Calculated properties

Q: What does PBEsol give for AlCu2Co (P3m1) (at 10 GPa)?
A: The volume is 11.2 A^3/atom.